DFT results

When HfZrI6 (P-62m) is calculated with r²SCAN+rVV10, the net spin moment is 0.00 μB per atom.
We ran r²SCAN on SnCo₂Cu₂S₅ (C2, no. 5) and found that its net spin moment is 0.00 μB per atom.
When Fe₂KSe₃ (Cmcm, no. 63) is calculated with r²SCAN, the net spin moment is 0.00 μB per atom.
When Ir₆Sc₂B (Fm3̄m, no. 225) is calculated with r²SCAN, the net spin moment is 0.00 μB per atom.